Calculated properties

LDA predicts that a 2D form of ordered W0.25Mo0.75O3 (Amm2) (2-layer) (remark: doubtful) has an E_vac − EF of 8.2 eV. r²SCAN+rVV10 gives Ni3S2(10-11) (R32) (4.1-Å-thick slab) an E_vac − EF of 4.7 eV. PBEsol gives NaNiSe2(001) (C2/c) (4.9-Å-thick slab) an E_vac − EF of 4.9 eV. r2SCAN predicts that the (001) surface of CoFe (Cmme) (7.9 Å film) has an E_vac − EF of 5.0 eV. PBEsol predicts that WMo5(100) (C2/m) (15.4-Å-thick slab) has an E_vac − EF of 4.2 eV. PBE gives TiNbSi4(110) (F222) (8.3-Å-thick slab) an E_vac − EF of 4.2 eV. PBEsol predicts that a (100) thin film of WIr (~11 Å thick, outermost Ir replaced by Rh) has an E_vac − EF of 4.9 eV. PBEsol predicts that InAu3O2(0001) (R-3m) (10.1-Å-thick slab) has an E_vac − EF of 4.7 eV. PBEsol gives ordered Ta0.5Nb0.5C(11-20) (P-6m2) (9.3-Å-thick slab) an E_vac − EF of 4.2 eV. PBE predicts that an Al_Sn center in a sheet of ZnSnBr6 (1 out of 4) has an E_vac − EF of 7.1 eV. PBE+D3(BJ) predicts that a Br_Te center (6-fold site) in a sheet of Sb2Te3 (dopant: Br, 16.7%) has an E_vac − EF of 4.0 eV. PBE predicts that a (10-10) thin film of MnZnTe2 (~11 Å thick, outermost Te replaced by Se) has an E_vac − EF of 5.0 eV. PBEsol predicts that CaZrCo4Si4(010) (C2/m) (5.7-Å-thick slab) has an E_vac − EF of 4.3 eV. PBE+D3(BJ) gives a 2D form of NbSSe (P-3m1) (3-layer) (remark: doubtful) an E_vac − EF of 5.9 eV. PBEsol gives a (0001) thin film of CrSn2 (slab thickness of about 7 Å) an E_vac − EF of 4.2 eV. PBE gives the (100) surface of Ti4CN (I-4m2) (6.2 Å film) an E_vac − EF of 3.0 eV. PBE gives B2 TiZn(110) (6.6-Å-thick slab) an E_vac − EF of 3.9 eV. PBEsol gives HfWN2(11-20) (P-6m2) (8.7-Å-thick slab) an E_vac − EF of 3.9 eV. r2SCAN gives a (001) slab of S phase (MgCuAl2) (7.0-Å-thick slab) an E_vac − EF of 4.0 eV. PBEsol gives the (001) surface of CrB-type ScSi (Cmcm) (5.5 Å film) an E_vac − EF of 3.7 eV. PBE+D3(BJ) gives a 2D form of 1T-Nb2CS2 (3-layer) an E_vac − EF of 5.6 eV. PBEsol predicts that MoN(10-10) (P63/mmc) (4.9-Å-thick slab) has an E_vac − EF of 4.6 eV. Experimentally, MoN (phase not stated) has a work function of 5.33 eV (capacitor top electrode material). PBE+D3(BJ) predicts that the (001) surface of Ag2CuAl2 (C2/m) (13.9 Å film) has an E_vac − EF of 4.1 eV. PBEsol predicts that Nb3V2N5(010) (Amm2) (21.4-Å-thick slab) has an E_vac − EF of 4.0 eV.